According to HSE06, a Si dangling bond (backed by two Si and one O) near the interface of SiO2 on Si(001) (model 3) (0.8 Å into the Si from interface 2, Fermi level at the VBM of Si, against H2 molecules) (remark: one site in one model; not checked against measurements) has a defect formation energy from the H-passivated site, charge state +1 of 0.52 eV, a defect formation energy from the H-passivated site, charge state 0 of 1.07 eV and a defect formation energy from the H-passivated site, charge state -1 of 2.36 eV. According to HISS, a Si dangling bond (backed by three Si) near the interface of HfO2/nitrided SiO2 on Si(001) (1.1 Å into the Si from interface 1, the upper (001) face of Si against SiO2, Fermi level at the VBM of Si, against H2 molecules) (remark: one site in one model; not checked against measurements) has a defect formation energy from the H-passivated site, charge state +1 of 0.23 eV, a defect formation energy from the H-passivated site, charge state 0 of 0.79 eV and a defect formation energy from the H-passivated site, charge state -1 of 1.84 eV. According to HSE06, a Si dangling bond (backed by three N) near the interface of Si3N4 on the polar faces of GaN (1.0 Å into the amorphous Si3N4 from interface 2, the N face, (000-1), of GaN against Si3N4, Fermi level at the VBM of GaN, against H2 molecules) (remark: one site in one model; not checked against measurements) has a defect formation energy from the H-passivated site, charge state +1 of -1.38 eV, a defect formation energy from the H-passivated site, charge state 0 of 1.68 eV and a defect formation energy from the H-passivated site, charge state -1 of 4.91 eV. At the HISS level, an As dangling bond (backed by one As, one Ga and one In) near the interface of Al2O3 on As-terminated In0.5Ga0.5As(001) (0.9 Å into the In0.5Ga0.5As from interface 1, the upper As-terminated (001) face of In0.5Ga0.5As against Al2O3, Fermi level at the VBM of In0.5Ga0.5As, against H2 molecules) (remark: one site in one model; the carrier is trapped on other atoms nearby; not checked against measurements) shows a defect formation energy from the H-passivated site, charge state 0 of 0.66 eV. According to HSE06, a near-interface Si dangling bond backed by three C, SiO2 on the polar faces of 4H-SiC, model 3 (0.7 Å into the 4H-SiC from interface 1, the Si face, (0001), of 4H-SiC against SiO2, Fermi level at the VBM of 4H-SiC, against H2 molecules) (remark: one site in one model; not checked against measurements) has a defect formation energy from the H-passivated site, charge state +1 of 0.06 eV, a defect formation energy from the H-passivated site, charge state 0 of 1.61 eV and a defect formation energy from the H-passivated site, charge state -1 of 4.44 eV.